At the DFT-r2SCAN level, Ga2IrRh in P4/mmm shows an electrons per atom (filled shells, Ga 4p) of 2.1 and a band centre from the Fermi level (filled shells, Ga 4p) of -5.35 eV.

At the DFT-r2SCAN level, Mg4AuIn2 in I4/mmm (remark: metallic, and in good metals electrons carry most of the heat) shows an electronic thermal conductivity by Wiedemann Franz at 300 K of 94 W/(m K), a bulk over shear modulus of 2.24, a longitudinal sound speed of 3.90 km/s, a transverse sound speed of 2.06 km/s, a mean sound speed of 2.31 km/s, a Debye temperature of 244 K and a minimum lattice thermal conductivity of 0.57 W/(m K).

According to DFT-r2SCAN, InZn2Sc6 in Immm has a states at the Fermi level per eV per atom of its element (Sc 3d) of 0.89, a states at the Fermi level per eV per atom of its element (Zn 3d) of 0.015, a states at the Fermi level per eV per atom of its element (In 5s) of 0.015 and a states at the Fermi level per eV per atom of its element (In 5p) of 0.16.

At the r²SCAN shifted to the HSE06 gap level, CuAu-ordered Ga2AsP in P-4m2 shows a refractive index at long wavelengths of 3.11, an electronic permittivity of 9.67, a refractive index at 589 nm of 3.54, a birefringence at long wavelengths of 0.003, a birefringence at 589 nm of 0.014 and an onset of direct absorption at 1 per μm of 2.03 eV.